Task: estimate the PBEsol + a wind-force scattering model result for the exchange of a host Al atom with a neighboring Al vacancy in platinum dialuminide [Fm-3m, No. 225] (2.95 Å hop along (0, 0, 0.5) in fractional coordinates) (remark: the same calculation in r2SCAN missed its lab check; its sign is often wrong in transition metals).
Answer: electron-wind coefficient K, the wind's effective charge times the resistivity (negative if pushed along the electron flow) (current along the jump) -35 μΩ cm

Q: What does PBEsol + a wind-force scattering model give for the jump of one host Si atom into a neighboring Si vacancy in MoSi2 [I4/mmm] (2.63 Å jump with fractional vector -0.5, -0.5, -0.17) (remark: the same calculation in r2SCAN missed its lab check; the scattering model may not suit this case; may be far off, as the crystal has few carriers; its sign is often wrong in transition metals)?
A: The electron-wind coefficient K, the wind's effective charge times the resistivity (negative if pushed along the electron flow) (current along the jump) is 40 μΩ cm.

Task: estimate the RPBE + a wind-force scattering model result for the jump of one host Y atom into a neighboring Y vacancy in YSi [Cmcm] (3.84 Å jump with fractional vector 0, 0, -1) (remark: the same calculation in r2SCAN missed its lab check; its sign is often wrong in transition metals).
Answer: electron-wind coefficient K, the wind's effective charge times the resistivity (negative if pushed along the electron flow) (current along the jump) -248 μΩ cm

Q: What does r²SCAN + a wind-force scattering model give for the jump of one host Si atom into a neighboring Si vacancy in Ni3Si [Pm-3m] (3.46 Å jump with fractional vector 1, 0, 0) (remark: this method missed its lab check; may be far off, as the crystal has few carriers; not relaxed in its magnetic state; the calculated sign isn't robust; its sign is often wrong in transition metals)?
A: The electron-wind coefficient K, the wind's effective charge times the resistivity (negative if pushed along the electron flow) (current along the jump) is -11 μΩ cm.

Task: estimate the PBEsol + a wind-force scattering model result for the exchange of a host Zr atom with a neighboring Zr vacancy in dizirconium silicide [I4/mcm, No. 140] (2.96 Å hop along (-0.32, -0.32, 0) in fractional coordinates) (remark: the same calculation in r2SCAN missed its lab check; not relaxed in its magnetic state; its sign is often wrong in transition metals).
Answer: electron-wind coefficient K, the wind's effective charge times the resistivity (negative if pushed along the electron flow) (current along the jump) 212 μΩ cm

Q: What does RPBE + a wind-force scattering model give for the impurity-diffusion jump of one iridium atom into a neighboring silver vacancy in elemental silver [Fm-3m, No. 225] (2.9 Å hop along (0, 0.5, 0.5) in fractional coordinates) (remark: the same calculation in r2SCAN missed its lab check)?
A: The electron-wind coefficient K, the wind's effective charge times the resistivity (negative if pushed along the electron flow) (current along the jump) is -556 μΩ cm.

Q: What does RPBE + a wind-force scattering model give for the exchange of a host Rh atom with a neighboring Rh vacancy in rhodium silicide [Pnma, No. 62] (3.09 Å hop along (0, -1, 0) in fractional coordinates) (remark: the same calculation in r2SCAN missed its lab check; may be far off, as the crystal has few carriers; its sign is often wrong in transition metals)?
A: The electron-wind coefficient K, the wind's effective charge times the resistivity (negative if pushed along the electron flow) (current along the jump) is -120 μΩ cm.

Task: estimate the PBEsol + a wind-force scattering model result for the exchange of a host Pd atom with a neighboring Pd vacancy in Pd2Al3 [P-3m1, No. 164] (4.3 Å hop along (0.33, 0.67, 0.69) in fractional coordinates) (remark: the same calculation in r2SCAN missed its lab check; its sign is often wrong in transition metals; the jump passes through an intermediate minimum).
Answer: electron-wind coefficient K, the wind's effective charge times the resistivity (negative if pushed along the electron flow) (current along the jump) -240 μΩ cm